Computed values

When hexagonal KRhO$_{2}$ [P6$_{3}$/mmc, hexagonal] is calculated with DFT (LDA), the m$_{e}$* is 1.14 m0.

We ran optB88-vdW on monoclinic CsKWO$_{2}$F$_{4}$ [Cm, monoclinic] (remark: doubtful) and found that its m$_{e}$* is 7.32 m0.

When tetragonal Cu$_{2}$GaAlTe$_{4}$ [I$\bar{4}$, tetragonal] is calculated with DFT-PBEsol (remark: doubtful), the m$_{e}$* is 0.20 m0.

When monoclinic BeCdHgTe$_{3}$ [Cm, monoclinic] is calculated with DFT-PBEsol, the m$_{e}$* is 0.08 m0.

When monoclinic SrGaTaSe$_{5}$ [C2/c, monoclinic] is calculated with DFT-HSE06 (remark: doubtful: the gap is so narrow that the bands may be inverted), the m$_{e}$* is 0.13 m0.

When monoclinic SbNS [P2$_{1}$/c, monoclinic] is calculated with optB88-vdW, the m$_{e}$* is 0.69 m0.

When SnHgS2 [R3m] is calculated with GLLB-SC, the m$_{e}$* is 0.20 m0.

When hexagonal Al$_{2}$CN$_{2}$O$_{2}$ [P6$_{3}$/mmc, hexagonal] is calculated with DFT-PBEsol, the m$_{e}$* is 1.65 m0.